First-principles data

Task: estimate the r2SCAN result for Ge1 N1 V3 (Cmcm).
Answer: theoretical density 6.78 g/cm^3, E$_{coh}$ per atom 5.34 eV atom⁻¹ and D(E$_F$) 0.73 per eV per atom

Task: estimate the r2SCAN result for Cs2CdSn (Cmcm).
Answer: net magnetic moment μ 0.0 μ_B/atom

Task: estimate the r2SCAN+rVV10 result for Ba1 Br6 Ca2 (P$\bar{3}$1m).
Answer: atomic volume 36 A^3/atom

Task: estimate the HSE06 result for CuAu-ordered GaAlAs$_2$.
Answer: computed minimum vertical gap between the valence and conduction bands 1.92 eV

Q: What does r2SCAN give for Ba1 Fe2 P2 (I4/mmm)?
A: The enthalpy of formation is -0.8 eV atom⁻¹.

Task: estimate the r2SCAN+rVV10 result for O4 Rb1 Ru1 (I4$_1$/a).
Answer: atomic volume 18 A^3/atom

Task: estimate the r2SCAN0 result for Cs2 F4 Mg1 (I4/mmm).
Answer: computed minimum vertical gap between the valence and conduction bands 9.93 eV, theoretical density 4.79 g/cm^3 and signed distance to the hull of all other phases (positive above) 5 meV/atom

Q: What does r2SCAN give for Sb4 Ta1 W4 (I4/m)?
A: The atomic volume is 20 A^3/atom.

Q: What does r2SCANh give for ilmenite-type CaPbO$_3$?
A: The computed minimum vertical gap between the valence and conduction bands is 3.02 eV, the theoretical density is 6.86 g/cm^3 and the signed distance to the hull of all other phases (positive above) is -20 meV/atom.

Q: What does HSE06 give for Be1 Ca1 F6 Rb2 (Fm$\bar{3}$m)?
A: The computed bandgap is 9.8 eV.

Q: What does r2SCAN give for Br1 Nb1 Se1 (C2/m)?
A: The net magnetic moment μ is 0.0 μ_B/atom.

Q: What does PBE give for P1 Pr1 (Fm$\bar{3}$m)?
A: The shear modulus G is 50 GPa and the elastic modulus is 124 GPa.

Q: What does r2SCAN+rVV10 give for Cs1 I1 O6 Si1 (P312)?
A: The theoretical density is 4.53 g/cm^3, the signed distance to the hull of all other phases (positive above) is 87 meV/atom and the E$_{coh}$ per atom is 4.23 eV atom⁻¹.

Task: estimate the r2SCAN result for Al3 B1 O6 (P2$_1$).
Answer: atomic volume 8 A^3/atom

Q: What does r2SCAN give for Ir1 Ni2 W1 (Pmmn)?
A: The shear modulus G is 103 GPa and the elastic modulus is 276 GPa.

Task: estimate the r2SCAN+rVV10 result for Cs1 N1 O2 (Amm2).
Answer: theoretical density 3.79 g/cm^3 and E$_{coh}$ per atom 3.86 eV atom⁻¹
In the lab, Cs1 N1 O2 (cubic, Pm-3m) shows a density of 3.5 g/cm³.

Q: What does r2SCAN give for B4 Mg1 Os4 Y1 (F222) (no spin)?
A: The atomic volume is 14 A^3/atom.

Task: estimate the r2SCAN+rVV10 result for NiFeCl4 (Imma).
Answer: enthalpy of formation -1.1 eV atom⁻¹

Q: What does r2SCAN give for Cr2 Se4 Sr1 (Imma)?
A: The enthalpy of formation is -1.2 eV atom⁻¹.

Task: estimate the r2SCAN result for Na1 O2 Y1 (C2/c).
Answer: enthalpy of formation -3.1 eV atom⁻¹

Task: estimate the r2SCAN result for Be1 O6 Ta2 (P4$_2$/mnm).
Answer: theoretical density 8.30 g/cm^3, signed distance to the hull of all other phases (positive above) 181 meV/atom and E$_{coh}$ per atom 6.97 eV atom⁻¹

Task: estimate the r2SCAN result for Cs2Ba2BiI3 (R-3m).
Answer: atomic volume 52 A^3/atom

Q: What does PBE give for Ga1 Nb1 O4 (C2/m)?
A: The theoretical density is 4.89 g/cm^3, the signed distance to the hull of all other phases (positive above) is -8 meV/atom and the E$_{coh}$ per atom is 6.01 eV atom⁻¹.

Task: estimate the r2SCAN+U+rVV10 result for WCl4 (Fdd2).
Answer: largest site-resolved magnetic moment 1.14 μ_B, saturation magnetization 0.00 T and energy gain of the FM state over the most stable alternative spin configuration -23 meV per magnetic atom